Computed values

We ran r²SCAN on Si: the Si(001) surface with 1 B, 1 Cl and 3 H added, and 1 Si removed, structure 5e988c and found that its relative energy (starting structure = 0) is -0.36 eV.